Sr₃Zn₂As₂S₂ [R3̄m] by r2SCAN+rVV10 => elastic shear modulus 37 GPa, elastic modulus (E) 93 GPa
LiZn₂GaS₄ [Pmn2₁] by r2SCAN+rVV10 => elastic shear modulus 29 GPa, elastic modulus (E) 76 GPa
CdZnIn₄Se₄S₄ [P4̄] by r2SCAN+rVV10 => elastic shear modulus 18 GPa, elastic modulus (E) 47 GPa
Cr₄ZrN₅ [I4/m] by PBEsol => elastic shear modulus 129 GPa, elastic modulus (E) 334 GPa
LiMoSe₂ [P1̄] by r2SCAN+rVV10 => elastic shear modulus 47 GPa, elastic modulus (E) 117 GPa
ErZnGa [P63mc] by r2SCAN => elastic shear modulus 68 GPa, elastic modulus (E) 161 GPa
SrSc₅As₅S [P4/mmm] by r2SCAN => elastic shear modulus 54 GPa, elastic modulus (E) 133 GPa
Sn3I4Br2 [Fdd2] by r2SCAN => elastic shear modulus 3 GPa, elastic modulus (E) 7 GPa
MgPd₂Sb [I4/mmm] by r2SCAN => elastic shear modulus 30 GPa, elastic modulus (E) 84 GPa
TlZr2AsSe2 [R-3m] by r2SCAN+rVV10 => elastic shear modulus 34 GPa, elastic modulus (E) 88 GPa
KZr8Ge8Sb4Te4 [Cmmm] by r2SCAN+rVV10 => elastic shear modulus 35 GPa, elastic modulus (E) 87 GPa
SrCa3Cu4N4 [Imm2] by r2SCAN => elastic shear modulus 34 GPa, elastic modulus (E) 89 GPa
MgIn₃ [Pm3̄m] by r2SCAN+rVV10 => elastic shear modulus 12 GPa, elastic modulus (E) 33 GPa
Mg₈ScZr₇N₁₆ [P4̄2m] by r2SCAN => elastic shear modulus 132 GPa, elastic modulus (E) 323 GPa
CoNiBeB [F4̄3m] by r2SCAN => elastic shear modulus 132 GPa, elastic modulus (E) 336 GPa
Cu3Zr8N12 [R-3m] by PBEsol => elastic shear modulus 40 GPa, elastic modulus (E) 111 GPa